Computed values

When gaseous S(O)H (name: hydridooxosulfur) is calculated with G0W0@ωB97X-D3(BJ)//ωB97X-D3(BJ) (remark: not checked against measurements), the binding energy of occupied level 7 (counted from the highest, with levels of like energy grouped) is 16.3 eV, the binding energy of occupied level 8 (counted from the highest, with levels of like energy grouped) is 16.7 eV, the binding energy of occupied level 9 (counted from the highest, with levels of like energy grouped) is 22.0 eV, the binding energy of occupied level 10 (counted from the highest, with levels of like energy grouped) is 22.9 eV, the binding energy of occupied level 11 (counted from the highest, with levels of like energy grouped) is 31.8 eV and the binding energy of occupied level 12 (counted from the highest, with levels of like energy grouped) is 32.7 eV.